Computed values

TiAlO3 (space group R-3), -0.5% biaxial strain in the (0001) plane by GGA-PBEsol → cell volume per atom 9 Å3/atom
Mg3ZnSe4 (space group Amm2) by PET-OMat-S (machine-learned potential) → formation energy per atom -1.1 eV atom⁻¹
Zr3AlCN (space group P-3m1) by r²SCAN → DOS near EF (about ±0.4 eV) 0.365 states/eV per atom
GeMg4Se5 (space group #87) by HSE (remark: doubtful: the k-points may have missed a band edge, or a crossing of bands) → calculated bandgap energy 1.6 eV
PrOF (space group P4/nmm) by GGA-PBEsol → DOS near EF (about ±0.2 eV) 2.227 states/eV per atom, spin polarization near EF 99.42 %, maximum spin magnetic moment on a single atom 1.844 μ_B
GeRh2SiZn4 (space group #187) by DFT-LDA → calculated bandgap energy 0.0 eV
Cl6K3Sc (space group #148) by DFT-LDA → bulk modulus 22 GPa
HfTi2S5Se (space group P3m1), on the lattice of HfZr2S5Se by rVV10 (remark: without LO-TO splitting) → maximum zone-center phonon frequency (no LO-TO splitting) 307 cm^-1